When unstrained AlN (P63mc) is measured, the electron mobility is 426 cm²/(V s). When unstrained AlN (wurtzite, P63mc) is measured, the hole mobility is 14 cm²/(V s) (highest value). Calculations on w-AlN (+2.25% shear deformation between [0001] and [1-100]) with PBEsol on HSE06 bands + spin-orbit coupling yield an electron mobility at 300 K (mean over directions) of 839.6 cm²/(V s) and a hole mobility at 300 K (mean over directions) of 71.69 cm²/(V s).

With PBEsol on HSE06 bands + spin-orbit coupling, we obtain for hexagonal MoN2 (#187) (pressurized to 4 GPa) an electron mobility at 300 K (mean over directions) of 859.6 cm²/(V s), an electron mobility at 300 K (in the basal plane) of 1000 cm²/(V s), an electron mobility at 300 K (along c) of 577.9 cm²/(V s), a hole mobility at 300 K (mean over directions) of 3132 cm²/(V s), a hole mobility at 300 K (in the basal plane) of 2026 cm²/(V s) and a hole mobility at 300 K (along c) of 5342 cm²/(V s).